crystal	symmetry	functional	reflectivity (450 nm) [%]	reflectivity (550 nm) [%]	reflectivity (633 nm) [%]	reflectivity (650 nm) [%]
TiCoAl2	Cmcm	r²SCAN	50	47	51	52
TaCo3	R-3m	r²SCAN	63	61	57	58